Task: estimate the r2SCAN+D3(BJ) result for B3N2Sb (Fmm2, #42).
Answer: enthalpy of formation -0.11 eV per atom

Task: estimate the PBEsol result for TiSi3VC5 (P3m1, #156).
Answer: density of electronic states g(E) within roughly 0.2 eV on either side of the Fermi level 0.346 states/eV per atom

Task: estimate the PET-OMAD-S (machine-learned potential) result for Pb2ZrO2Se2 (I4/mmm, #139) (+2% uniaxial strain along [110]).
Answer: energy relative to the unstrained structure 4.814 meV/atom and uniaxial stress (+ tensile, − compressive) 3.778 GPa

Q: What does LDA give for Pb4Si3 (R3m) (remark: doubtful: it includes the strain energy of another functional's geometry)?
A: The enthalpy of formation is 0.40 eV per atom.

Task: estimate the PBEsol result for AgZnTe2 (Fdd2).
Answer: lattice parameter a 8.750 angstrom, b-axis length 8.763 angstrom, unit cell dimension c 12.03 angstrom, ρ_calc 6.172 g/cm^3 and nearest-neighbor distance averaged over all atoms 2.634 angstrom

Task: estimate the LDA result for MoNi7 (P-6m2, #187) (+0.5% biaxial strain in the (0001) plane).
Answer: cell volume per atom 10.7 Å3/atom

Q: What does PET-OMat-S (machine-learned potential) give for LaZrN2 (P4/mmm, #123)?
A: The elastic tensor component C44 is 98.33 GPa, the ν_VRH is 0.254, the longitudinal wave velocity of the polycrystalline aggregate is 6.519 km s⁻¹, the polycrystalline transverse sound velocity is 3.742 km s⁻¹ and the Debye temperature Θ_D from the average sound velocity is 499.0 K.

Q: What does B3PW91 give for Ga3AlN3P (R3m, #160) (-1% biaxial strain in the (0001) plane)?
A: The calculated smallest direct gap is 1.272 eV.